Calculated properties

Crystal, Space group, System, Functional, Remark, Result
baddeleyite (zirconium oxide), -, "defect pair of a C atom occupying an O lattice site and a Sr atom occupying a Zr lattice site (CO–SrZr), charge -1, spin 1/2, on the O site with 3 Zr at a mean 2.09 Å, about C1 symmetry, nucleus: Zr with 7 O at 2.05 to 2.27 Å, 3.13 Å from the atom with the most spin", PBEsol on HSE06 geometries, "the sign means little, as η is near 1", ⁹¹Zr nuclear quadrupole coupling constant (NQCC) -24.1 MHz
HfZrO4 (HZO), "Pc, no. 7", "defect pair of a N atom occupying an O lattice site and a W atom occupying a Hf lattice site (NO–WHf), polar orthorhombic phase, Hf and Zr in alternate (001) planes, charge -1, spin 1, on the O site with 2 Hf and 2 Zr at a mean 2.19 Å, about C1 symmetry, nucleus: Zr with 7 O at 2.04 to 2.25 Å, 3.44 Å from the atom with the most spin", hybrid DFT (HSE06), not checked against measurements, ⁹¹Zr nuclear quadrupole coupling constant (NQCC) 18.3 MHz; EFG asymmetry parameter η 0.87